DFT results

Q: What does r2SCAN+D4 give for MoO₃-II (P2₁/m, no. 11)?
A: The conduction-band density of states effective mass is 2.63 m_e, the minimum CB to CB+1 separation ΔE_min around the CBM is 0.05 eV, the m*e along the lightest axis is 0.61 m_e, the energy separation to the next conduction band at the CBM is 0.08 eV, the m*_DOS,h is 5.24 m_e and the smallest energy separation to the next band among states near the valence band maximum is 0.00 eV.

Task: estimate the PBEsol result for LaCd₂ (P6/mmm, no. 191).
Answer: heat of formation -0.38 eV per atom

Task: estimate the r2SCAN+rVV10 result for Rb2MgCdSb2 (P-6m2).
Answer: heat of formation -0.55 eV per atom

Task: estimate the r2SCAN+rVV10 result for K₃PdC₂F (P4/mmm, no. 123).
Answer: heat of formation -0.81 eV per atom

Q: What does r²SCAN give for LiInS₂ (Pmc2₁, no. 26)?
A: The r2SCAN-calculated ε_inf is 4.66.

Task: estimate the r2SCAN+rVV10 result for P₂Se₂S (C2, no. 5).
Answer: heat of formation -0.11 eV per atom

Task: estimate the r²SCAN result for Ac₂Th₂O₆Te (P4/nmm, no. 129).
Answer: r2SCAN-calculated ε_inf 5.29

Q: What does an optimally tuned hybrid with spin-orbit coupling give for CsLiCdSe₂ (I4̄m2, no. 119)?
A: The calculated band gap Eg is 3.30 eV.